DFT results

Task: estimate the optB88-vdW result for Al2Te5Zn2 (space group P-3m1) (remark: doubtful: it includes the strain energy of another functional's geometry).
Answer: enthalpy of formation -0.32 eV atom⁻¹

Q: What does SG4 give for HfZrSi4C6 (space group Cm)?
A: The enthalpy of formation is -0.06 eV atom⁻¹.

Task: estimate the MACE-MPA-0 (machine-learned potential) result for FeMgMnV (space group F-43m).
Answer: enthalpy of formation 0.14 eV atom⁻¹

Task: estimate the SG4 result for AlLa12Zn3 (space group P4/mmm) (remark: doubtful: it includes the strain energy of another functional's geometry).
Answer: enthalpy of formation -0.09 eV atom⁻¹